First-principles data

At the r2SCAN level, substitutional niobium on an titanium site in a-TiN (average over sites) (remark: not checked against measurements; a learned potential made the glass; sites were chosen for an easy hop of the host's atom) shows a barrier to hop into a neighbouring Ti vacancy of 2.16 eV.
According to RPBE on r2SCAN geometries, substitutional platinum on an titanium site in a-Ti42C17N41 (average over sites) (remark: not checked against measurements; a learned potential made the glass; some hops don't start from their lowest state; sites were chosen for an easy hop of the host's atom) has a barrier to hop into a neighbouring Ti vacancy of 0.83 eV.